Q: What does r2SCAN+rVV10 give for KCeSeS [R3m]?
A: The 3p-projected electron count per K site in the occupied bands is 6.0, the barycentre of the filled part of the K 3p band referenced to the valence band edge E$_v$ is -14.71 eV, the 5d-projected electron count per Ce site in the occupied bands is 1.7, the 4f-projected electron count per Ce site in the occupied bands is 1.2, the barycentre of the filled part of the Ce 4f band referenced to the valence band edge E$_v$ is -0.30 eV and the 4p-projected electron count per Se site in the occupied bands is 4.8.

Task: estimate the r2SCAN+rVV10 result for CsNaPaBr$_6$ [P-31c].
Answer: ΔE to next VB (same spin) 0.00 eV and magnitude of the VBM offset between spin channels 2.48 eV

Q: What does r2SCAN+U give for Cs$_2$TlV$_3$F$_{12}$ [P-1]?
A: The V-projected spin moment magnitude from a calculation with spin-orbit coupling is 1.51 Bohr magnetons and the net μ$_{spin}$ (SOC) is 6.00 μB per formula unit.

Q: What does r2SCAN give for Y$_2$Pd$_3$Ag$_2$ [C2/m]?
A: The average QTAIM atomic volume of Y is 14.4 Å³, the average QTAIM atomic volume of Pd is 20.0 Å³ and the average QTAIM atomic volume of Ag is 21.9 Å³.